- ring fragment cyclo[C(CHC)CCCHCH] adsorbed on the Al-terminated RuAl(100) facet: rev-vdW-DF2 (remark: this method missed its lab check) formation energy relative to CH4(g) and H2(g) 9.32 eV
- CH3C(CH2)(CH3)NH2 adsorbed on Ni(111): optB88-vdW//rev-vdW-DF2 (remark: the same calculation in rev-vdW-DF2 missed its lab check) ΔEf (vs. CH4(g), NH3(g), H2(g)) 2.05 eV
- an interstitial N2 molecule in amorphous In-Zn oxide (In:Zn = 1:2), at a site beside a void where it rests at charge 0 as an N2 molecule, with N bonded to no metal, and N bonded to Zn at 2.29 Å, Fermi level at the conduction band minimum, against N2 gas: r²SCAN (remark: a learned potential made the glass; not checked against measurements; without dispersion; one site in one model) ΔEf (charge 0) 2.23 eV
- chlorine interstitial defect in a-In-Ga-O, In/Ga = 2/1, at a site where it rests at charge -1 as a chloride ion, with Cl bonded to Ga at 2.57 Å, In at 2.77 Å, In at 2.95 Å, Fermi level at the conduction band minimum, against ½Cl2: HISS (remark: a learned potential made the glass; not checked against measurements; one site in one model; includes a lasting rearrangement of the glass) ΔEf (charge -1) -1.31 eV